IrMn8Nb3 (#156), V_Mn^0 (site 2 of 4), 36 atoms per supercell
functional: r²SCAN
remark: doubtful
average outward movement of the atoms coordinating the defect site: -0.111 angstrom
maximum change in position of a host atom: 0.118 angstrom

BiSbTe3 (#31)
functional: r2SCAN+D3(BJ)
hole effective mass (harmonic mean over directions): 0.475 m0
experiment: BiSbTe3 (R-3m): hole mass 0.14 m_e (single crystal, cyclotron mass, field normal to sample surface, p-type metallic sample, Shubnikov-de Haas oscillations)

SnAg6Au5(0 0 1) surface (#71), 18.4 Å thick film
functional: PET-MAD-S 1.6 (machine-learned potential)
γ_surf: 1.1 J m-2

Pu4BiSb3 (Pm-3m)
functional: GGA-PBEsol
N(E) within ~0.4 eV of EF: 3.650 states/eV per atom
DOS spin polarization near EF: 93.97 %
highest Γ-point phonon frequency of the simulation cell: 137.5 cm^-1
maximum local spin moment: 4.871 μ_B
formation energy referenced to the Fm-3m phases of PuBi and PuSb: 4.925 meV per atom

Sr2RhZn (R3m)
functional: r2SCAN+D3(BJ)
volume per atom: 32 Å³/atom

VTa3 (#225)
functional: PBEsol+DMFT
largest paramagnetic-state d-shell local moment at long times: 0.536 μ_B
max. instantaneous d moment: 1.950 μ_B
quasiparticle mass enhancement: 1.189

BiZnZr6Sb (#174)
functional: GGA-PBEsol
volume per atom: 22 Å³/atom

Ru3Co (P63/mmc), (10-10) surface, 9.1 Å film
functional: GGA-PBEsol
total magnetic moment per atom: 0.2 Bohr magnetons per atom

InY8Se4(1 0 1) surface (#87), 3.8 Å thick film
functional: HISS
remark: doubtful: it includes the strain energy of another functional's geometry
γ_surf: 1.0 J m-2

GaB2P3(1 0 0) surface (#44), 5.1 Å thick film
functional: r²SCAN
E_vac − E_CBM: 5.7 eV

PtMgAs(1 1 0) surface (#216), 8.6 Å thick film
functional: r2SCAN+SOC
remark: doubtful: it includes the strain energy of another functional's geometry
γ_surf: 0.9 J m-2

Cu2CeSi2(1 0 0) surface (#139), 6.0 Å thick film
functional: MS-PBEl
work function φ: 3.9 eV

SiSbTe3 (#148)
functional: rVV10
E_f: -0.1 eV atom⁻¹

Al3N2P (Cm), neutral P vacancy (site 1 of 2), 36-atom cell
functional: DD-PBE0
calculated largest energy gap near the Fermi level: 0.884 eV
calculated highest occupied to lowest unoccupied eigenvalue gap: 0.884 eV
net spin magnetisation per cell: 1 μ_B
maximum local spin moment: 0.060 μ_B

ordered MoS0.25Se0.25Te1.5 (#1), Nb_Mo (site 2 of 4), substitution level 1/16
functional: r²SCAN
remark: doubtful: it includes the strain energy of another functional's geometry
substitutional energy: -1.2 eV

Sn3Ge11 (#160), V_Ge^0 (site 7 of 11), 42 atoms per supercell
functional: GGA-PBEsol
N(E) within ~0.4 eV of EF: 0.196 states/eV per atom

Hf2ZrN (Cmmm), (100) surface, 4.8 Å film
functional: GGA-PBEsol
γ_surf: 1.9 J m-2

ordered Hf0.2Zr0.8Zn(1 1 0) surface (#123), 7.0 Å thick film
functional: optB88-vdW
work function φ: 4.3 eV

Heusler GaNi2Nb(1 1 0) surface (#225), 8.4 Å thick film
functional: r²SCAN
calculated energy gap: 0.0 eV
experiment: bulk GaNi2Nb (Heusler, Fm-3m): band gap 0 eV (a metal, no gap)

Mg6AgAl (I4/mmm)
functional: MACE-MPA-0 (machine-learned potential)
G_Hill: 17.66 GPa
isotropic Young's modulus in the Voigt–Reuss–Hill (VRH) scheme: 46.50 GPa
elastic stiffness coefficient c11: 63.15 GPa
elastic stiffness coefficient c12: 25.08 GPa
elastic stiffness coefficient c13: 37.94 GPa
elastic stiffness coefficient c33: 53.04 GPa

MoV2(1 1 0) surface (#139), 12.8 Å thick film
functional: GGA-PBEsol
γ_surf: 2.8 J m-2

Bi2Mg6N(1 1 1) surface (#225), 5.2 Å thick film
functional: r²SCAN
mean NN distance: 2.437 angstrom
geometric slab thickness excluding atomic radii: 3.679 angstrom
minimum nearest-neighbour distance: 2.201 angstrom

Mo3TaC4 (#221)
functional: HSE
remark: doubtful: it includes the strain energy of another functional's geometry
formation energy referenced to the Fm-3m phases of TaC and MoC: 1.922 meV per atom

SnNaF2Cl (#11)
functional: HSE
lattice constant a: 6.324 angstrom
unit-cell edge length b: 3.946 angstrom
lattice parameter c: 8.084 angstrom

Ga6Mg2Ba (#71)
functional: HSE
remark: doubtful: it includes the strain energy of another functional's geometry
E_f: -0.3 eV atom⁻¹

ordered In0.2Ga0.8Sb (#82)
functional: HSE
calculated largest energy gap near the Fermi level: 0.612 eV
calculated highest occupied to lowest unoccupied eigenvalue gap: 0.612 eV

Al3RhLa3Ge2 (#157), V_Ge^0, 27 atoms per supercell
functional: HSE
N(E) within ~0.4 eV of EF: 0.391 states/eV per atom

RuLa2SrO6 (#148)
functional: N12
calculated highest occupied to lowest unoccupied eigenvalue gap: 0.198 eV

HfZr2Se2Te4 (P1)
functional: rVV10
N(E) within ~0.4 eV of EF: 0.291 states/eV per atom

AuPt2(1 1 0) surface (#139), 7.9 Å thick film
functional: r²SCAN
work function φ: 5.6 eV

Zn5HgTe6 (#146), Zn_Te^0 (site 2 of 4), 24 atoms per supercell
functional: r²SCAN
remark: doubtful: the moment doesn't fit the electron count, so bands are partly filled on this k-mesh
net spin magnetisation per cell: 0.667 μ_B
maximum local spin moment: 0.118 μ_B

Cs6Tl3Ti3Br16Cl2 (Cm), middle pair
functional: r²SCAN
remark: doubtful: the cells may be in different spin or electronic states, so their differences needn't come from the stated change
energy of the pair relative to the two isolated defects: 0.189 eV